[PBEsol] orthorhombic ZnGeN2 in Pna21: calculated E_gap = 1.67 eV; vs experiment: band gap = 3.2 eV
[r2SCAN] Pb₂Pd in I4/mcm, #140, Pt_Pd center, on 1 of 8 sublattice sites (remark: doubtful: it includes the strain energy of another functional's geometry): substitution energy E_sub = 0.11 eV
[r2SCAN] Ni₅Pt₃Si₈ in Pm, #6, Fe_Ni center (site 5 of 5), on 1 of 10 sublattice sites (remark: doubtful: it includes the strain energy of another functional's geometry): substitution energy E_sub = 0.30 eV
[rev-vdW-DF2] Sn₂MoS₆ in R3̄, #148: calculated E_gap = 0.00 eV